{"compound": "the reaction dmap* + HCOOH* → Hdmap* + HCOO* on Cu(111)", "system": "Hdmap: 1-dimethylamino-2-propanol, dmap: 1-dimethylamino-2-propoxide", "method": "optB88-vdW//rev-vdW-DF2", "remark": "not checked against measurements", "energy change of the surface reaction, each species adsorbed on its own [eV]": -0.11}
{"compound": "interstitial C defect in the near-interface region of a SiO2/4H-SiC(1-100) stack", "system": "1.2 Å into amorphous SiO2 from interface 2, bonded to 1 C + 3 Si at charge +2 and to 4 Si at charge -2", "method": "TASK", "remark": "one site in one model; one charge is only metastable; includes a wider rearrangement of the stack; its rebonding leaves an atom further out short of a bond; the defect moves or rebonds away from this site; its depth differs with its charge; the same calculation in HSE06 missed its lab check", "thermodynamic charge-state transition energy (+2/+1) measured from the valence band top of 4H-SiC [eV]": -0.39}
{"compound": "Ge", "system": "substitutional Cu (CuGe), at the measured lattice, charge -1, spin 1, about C3v symmetry, nucleus: Ge with 4 Ge at 2.45 to 2.46 Å, 6.15 Å from the atom with the most spin, mean of 6 alike", "method": "DD-PBE0 on HSE06 geometries", "remark": "the ground state is unsure; probably depends on the cell's size; sensitive to the k-mesh; the isotropic part lacks core polarization", "a_iso(⁷³Ge) [MHz]": -2.30, "anisotropic ⁷³Ge hyperfine coupling constant b (A∥ = a + 2b) [MHz]": -0.96}
{"compound": "Pt", "space_group": "Fm-3m", "system": "Br migration by the interstitial mechanism", "method": "PBEsol + harmonic transition-state theory on rescaled r2SCAN geometries and vibrations", "remark": "not checked against measurements; run without spin, though r2SCAN would give the crystal moments; the small cell strains the interstitial, raising its energy; the small cell strains the saddle, raising its energy; most of the impurity would be trapped at vacancies, so a measured diffusivity would be lower", "log₁₀[D(100 °C)/(m² s⁻¹)]": -13.4, "log₁₀[D(400 °C)/(m² s⁻¹)]": -10.3, "log₁₀[D(800 °C)/(m² s⁻¹)]": -8.8, "Arrhenius activation energy E_a of diffusion at 400 °C [eV]": 0.52, "base-10 logarithm of the Arrhenius prefactor for diffusion in m²/s at 400 °C": -6.4}
{"compound": "one additional O atom incorporated in an amorphous Ni60Nb40 matrix", "system": "in one cell, at the most stable site, with nearby atoms Ni 2.03, Nb 2.07, Nb 2.14, Nb 2.15, Nb 2.15 Å away, without zero-point energy", "method": "PBEsol on rescaled r2SCAN geometries", "remark": "not checked against measurements; a learned potential made the glass", "solution energy E_sol at the lowest-energy site (per atom, referenced to triplet O2 gas) [eV]": -3.29}
{"compound": "beta-Ga2O3", "space_group": "C2/m", "system": "Fe on Ga's site next to Sn on Ga's site, charge +1, spin 5/2, on the Ga site with 6 O at a mean 2.00 Å and the Ga site with 6 O at a mean 2.00 Å, about C1 symmetry, nucleus: O with 2 Ga at 1.89 to 2.13 Å, 1 Sn at 2.09 Å and 1 Fe at 2.10 Å, 2.1 Å from the atom with the most spin", "method": "PBEsol on HSE06 geometries", "¹⁷O isotropic hyperfine coupling constant [MHz]": -9.44, "¹⁷O anisotropic HFCC A_aniso (A∥ = A_iso + 2A_aniso) [MHz]": -2.73, "nuclear quadrupole coupling constant of ¹⁷O [MHz]": -2.54, "Voronoi atomic spin population ρ [electrons]": 0.085}
{"compound": "ordered Mg0.125Zn0.875Se", "space_group": "F-43m", "system": "As on the Mg site (AsMg), ordered phase of the alloy", "method": "r2SCAN with HSE06 band edges", "remark": "such peaks were too low in GaN", "luminescence peak if a centre of charge 0 captures a hole radiatively [eV]": 1.03}
{"compound": "clean (0001) face of Al2O3 in the alpha phase", "system": "C atom (bonded to 3 H and N; C-N 1.49 Å; one of 2 alike) of intact adsorbed Ta(NMe2)5, at a coverage of 0.73/nm²", "method": "r2SCAN ΔSCF on r2SCAN+rVV10 geometries", "remark": "its lab check passed, but had no case like this; partly dissociated, with a bond stretched by over 18%; at best metastable, as a reacted form is lower", "binding energy E_b of the carbon 1s level with respect to the vacuum level of the surface without adsorbates (calibrated to one measured line) [eV]": 290.37}
{"compound": "the gas-phase abstraction Al(C2H5)3 + O → Al(CH3CH)(C2H5)2 + OH", "method": "ωB97X-D3(BJ)", "net atomic charge of Al in the first product by Hirshfeld partitioning [e]": 0.53, "newly formed O–H bond distance in product 2 [Å]": 0.98, "second-product Mayer bond order for the newly created O–H bond": 0.99, "Hirshfeld (stockholder) charge on the second product's O atom [e]": -0.17}
{"compound": "In-Ga-Zn oxide (amorphous, 2:3:1 metal atomic ratio)", "system": "O atom (neighbours Zn at 1.98 Å (which has 4 O), Ga at 2.04 Å (5 O), In at 2.12 Å (5 O), In at 2.25 Å (6 O); 5.03 Å from the defect) at an O vacancy holding one H (charge 0; as H on metal; the missing O was bonded to 1 In and 2 Ga; nearest metals Ga at 1.7 Å, In at 2.2 Å, Ga at 2.4 Å, Ga at 3.4 Å and Ga at 3.8 Å)", "method": "HSE06 on r2SCAN geometries", "remark": "a learned potential made the glass; this form is never the stable one in HSE06", "l = 0 component of the spin population in the atom's PAW augmentation sphere [electrons]": 0.009, "p component of the local spin magnetization in the PAW sphere [electrons]": 0.069}
{"compound": "β-Si3N4", "space_group": "P63/m", "system": "Bi on Si's site, charge 0, spin 1/2, about Cs symmetry, nucleus: N with 2 Si at 1.68 to 1.69 Å and 1 Bi at 2.09 Å, 3.48 Å from the atom with the most spin", "method": "HSE06", "remark": "this charge is never the stable one", "integrated p spin density inside the atomic PAW sphere [electrons]": 0.105}
{"compound": "Ag at the Σ3 (112)[1-10] symmetric tilt grain boundary (coherent twin) in bcc W", "system": "1.36 solute atoms per nm²", "method": "r2SCAN", "remark": "this method missed its lab check", "solute segregation energy from its most stable site in bulk W to the most favourable segregation site (negative for exothermic segregation) [eV]": -0.55}
{"compound": "AlP (F-43m) with 6.25% of the Al atoms replaced by Cd (1.5×10²¹ cm⁻³)", "system": "periodic neutral impurities, r2SCAN lattice of the undoped host, spin-orbit coupling neglected", "method": "TASK on r2SCAN geometries", "remark": "not checked against measurements", "penetration of the Fermi level into the valence band [eV]": 0.157, "distance of the Fermi level below the bottom of the conduction band [eV]": 2.530}
{"compound": "pristine GaAs(110)", "system": "band of the antisymmetric deformation of CH3 bonded to Si (mixed with the antisymmetric deformation of CH3 bonded to N; umbrella of CH3 bonded to N; 7 modes per cell) at the reacting site after the step SiMe3(NMe2) → SiMe3* + NMe2*, slab model with a cell area of 1.4 nm²", "method": "PBEsol", "remark": "not checked against measurements; the product may have lower forms", "IR band intensity per simulation cell (electric field along the surface normal) [km/mol]": 5.0}
{"compound": "In-Ga-Zn oxide (amorphous, 4:1:1 metal atomic ratio)", "system": "Ga atom (neighbours O at 1.91, 1.94, 1.97, 1.97 and 1.99 Å; nearest metal Zn at 3.00 Å), pristine structure from quench run 5", "method": "HSE06 ΔSCF on r2SCAN geometries", "remark": "not checked against measurements; a learned potential made the glass", "Ga 2p BE shift vs. mean Ga BE of the defect-free film [eV]": 0.17}
{"compound": "baddeleyite-type HfO2", "system": "In on the Hf site neighboring N on the O site (InHf–NO), charge +1, spin 1/2, on the O site with 3 Hf at a mean 2.08 Å, about C1 symmetry, nucleus: O with 3 Hf at 2.07 to 2.16 Å, 2.59 Å from the atom with the most spin", "method": "PBEsol on HSE06 geometries", "¹⁷O isotropic hyperfine coupling constant [MHz]": -5.18, "¹⁷O anisotropic HFCC A_aniso (A∥ = A_iso + 2A_aniso) [MHz]": -7.07, "nuclear quadrupole coupling constant of ¹⁷O [MHz]": 0.61, "Voronoi atomic spin population ρ [electrons]": 0.047}
{"compound": "c-Si (Fd-3m) at a substitutional In doping level of 3.9×10²⁰ cm⁻³ (atomic fraction 0.781%)", "system": "periodic neutral impurities, r2SCAN lattice of the undoped host, spin-orbit coupling neglected", "method": "LAK on r2SCAN geometries", "remark": "the same calculation in HSE06 missed its lab check; the mass is rough, as the band is strongly mixed", "hole optical mass [m0]": 0.421, "unscreened free-carrier plasma energy [eV]": 1.13}
{"compound": "single-layer SiTe with the SnS-type structure", "system": "PE phase, fixed FE cell", "method": "LDA", "remark": "not checked against measurements; the gap closes away from the polar form, so it's sensitive to the k-mesh; the gap closes, so it's sensitive to the k-mesh", "energy difference ΔE relative to the polar phase [meV per 4-atom cell]": 31.51}
{"compound": "Rh(100): BH2OC(CH3)(CHC(CH3)(O))* -> BHOC(CH3)(CHC(CH3)(O))* + H*", "method": "optB88-vdW//rev-vdW-DF2", "remark": "the same calculation in rev-vdW-DF2 missed its lab check", "energy of the activated complex relative to the reactant in the gas phase [eV]": -1.69}
{"compound": "Ni(CO)/CO-covered δ-Ni2Si(100) (b < a < c, Ni-terminated, 5.7 CO/nm²)", "system": "periodic surface cell of 1.05 square nanometres", "method": "rev-vdW-DF2", "remark": "this method missed its lab check on clean surfaces", "E_form using solid Ni and CH4, H2O and H2 gases as references [eV]": 1.05, "change in adsorbate binding energy from the clean surface (positive = weakened, negative = strengthened) [eV]": 0.11}
{"compound": "acetylacetone (enol) adsorbed on zinc-blende ZnS(110), with one H2S for each top Zn, a third of them split into SH and H", "system": "molecular adsorbate, areal density 0.82 nm⁻²", "method": "r2SCAN+rVV10", "substrate deformation energy E_def,sub [eV]": 0.09, "molecular deformation energy on adsorption [eV]": 0.03, "interaction energy between the deformed adsorbate and the deformed surface [eV]": -0.75, "E_c^nl contribution to E_ads [eV]": -0.32}
{"compound": "AlN", "system": "Sb on the N site (SbN), charge +3, spin 3/2, about C3v symmetry, nucleus: N with 4 Al at 1.87 to 1.93 Å, 2.93 Å from the atom with the most spin, mean of 3 alike", "method": "HSE06", "remark": "the ground state is unsure", "¹⁴N A-tensor eigenvalue of smallest magnitude [MHz]": 4.03, "intermediate-magnitude principal value of the ¹⁴N hyperfine tensor [MHz]": 4.07, "largest-magnitude principal value of the ¹⁴N hyperfine tensor [MHz]": 11.3, "core spin-polarisation contribution to the ¹⁴N Fermi contact term [MHz]": -2.29}
{"compound": "1T-HfS2", "space_group": "P-3m1", "system": "Ag on Hf's site, with the pure elements as reservoirs", "method": "HSE06", "remark": "a hybrid suits this metal reservoir poorly; not checked against measurements", "formation energy E_f of the defect with charge 0 for a Fermi level at the top of the valence band [eV]": 7.72, "formation energy E_f of the defect with charge -1 for a Fermi level at the top of the valence band [eV]": 8.06}
{"compound": "hydroxylated anatase TiO2(001), with 4.7 terminal OH per nm²", "system": "O atom (in C4H9O; bonded to C, and to Ti of the surface; accepting an H bond from O) of the adsorbed product of the step OH* + tBuOH → OtBu* + H2O, coverage 0.78 per nm²", "method": "PBEsol ΔSCF on r2SCAN+rVV10 geometries", "remark": "not checked against measurements; the real surface's full reconstruction is left out; the product may have lower forms", "core-level O 1s binding-energy shift (relative to O bonded to H and C in gaseous tBuOH) [eV]": -1.68}
{"compound": "one Zr atom on an ideal, vacancy-free InSe ML membrane (freestanding)", "method": "rev-vdW-DF2 on r2SCAN+rVV10 geometries", "remark": "not checked against measurements; may not be converged; a trap on the path costs more to leave; the highest hop lies on one face, not in the crossing; this method shows no barrier at that structure", "barrier to cross the sheet from its landing position [eV]": -0.15}
{"compound": "freestanding Hf0.5Zr0.5O2 membrane with (111) faces and 6 cation layers, derived from the polar oIII polymorph (Pca2_1)", "system": "polarization parallel to c, Hf and Zr on alternate planes, 1×2 cell, 2 × (OH⁻ added at the polarization's positive face, H⁺ added at its negative face), 2 La substituting Hf and 1 O vacancy per 91 Å² cell, dopants in the outermost cation layer at the polarization's negative face", "method": "r2SCAN+rVV10", "remark": "not checked against measurements; includes a lasting rearrangement of the host", "average bond-vector change from doping in cation layer 1, counting from the positively polarized face [Å]": 0.00, "average bond-vector change from doping in cation layer 2, counting from the positively polarized face [Å]": 0.00, "average bond-vector change from doping in cation layer 3, counting from the positively polarized face [Å]": 0.01, "average bond-vector change from doping in cation layer 4, counting from the positively polarized face [Å]": 0.02, "average bond-vector change from doping in cation layer 5, counting from the positively polarized face [Å]": 0.09, "average bond-vector change from doping in cation layer 6, counting from the positively polarized face [Å]": 0.42}
{"compound": "fluorinated ZnO(10-10) (wurtzite) with F at 11.9 per nm²", "system": "surface O atom (bonded to 3 Zn; 2.7 Å below the adsorbate-free surface's top heavy atom) beside intact adsorbed SiMe3Cl, at a coverage of 0.75/nm²", "method": "HSE06 ΔSCF on r2SCAN+rVV10 geometries", "remark": "its lab check passed, but had no case like this; the surface is metastable, as it has a lower form; at best metastable, as a reacted form is lower; a bond of the surface opens", "binding energy E_b of the oxygen 1s level with respect to the vacuum level of the surface without adsorbates (calibrated to one measured line) [eV]": 536.53, "ΔE_B(O 1s) relative to the substrate line [eV]": -0.72}
{"compound": "elementary step SiCl4* → SiCl3* + Cl* on the Co/Si-terminated CoSi(100) surface precovered by 2.6 acac nm⁻²", "system": "1.56 nm² cell, acac: acetylacetonate", "method": "optB88-vdW//rev-vdW-DF2", "remark": "the same calculation in rev-vdW-DF2 missed its lab check on clean surfaces' barriers; it binds differently on the clean surface; the clean surface's cell may differ in width", "TS energy shift, covered minus clean surface, gas-referenced [eV]": 0.93}
{"compound": "the reaction Ir(CH2CHCH2)(CO)3* → Ir(CH2CHCH)(CO)3* + H* on Ir(211) precovered with 7.7 O per nm²", "system": "1.82 nm² cell", "method": "rev-vdW-DF2", "remark": "this method missed its lab check on clean surfaces' barriers; a lower path, on which other bonds change too, may exist; the path may rise further; only an estimate, as no saddle converged", "energy of the activated complex relative to the reactant in the gas phase [eV]": -1.39}
{"compound": "TaN(100) slab (cubic polymorph), initially bare, with F surface coverage of 7.8 atoms per square nanometre", "system": "reaction F(g) → F(surface), in-plane supercell area: 0.77 nm2", "method": "r2SCAN+rVV10", "remark": "not checked against measurements; r2SCAN+rVV10's magnetism here may be an artefact; the starting surface has a lower form", "mean differential reaction energy over the range from zero to this coverage [eV]": -5.64}
{"compound": "diffusion of the interstitial Cu along the Σ17 (410)[001] symmetric tilt grain boundary in rock-salt TiN", "method": "PBEsol", "remark": "not checked against measurements; not relaxed in its magnetic state", "energy change on moving the defect from bulk TiN to the boundary (negative if energetically favourable) [eV]": -7.24}
{"compound": "dimerized Si(100) (2×1) with a single Br chemisorbed on every dimer atom", "system": "one impact of a neutral 50 eV Ar atom, incident at 30° from the normal, on a line that passes 1.73 Å from Br 2.1 Å above the top and 1.54 Å from Si 1.2 Å below the top, slab at 0 K", "method": "r2SCAN molecular dynamics", "remark": "the slab is thin for this impact; one trajectory, not a mean", "total kinetic energy of the atoms remaining at the end of the 564 fs trajectory [eV]": 7.37, "ΔE_pot at end of run (564 fs) [eV]": 22.63, "energy dissipated by the damping representing the surrounding solid by the end of the 564 fs run [eV]": 19.97}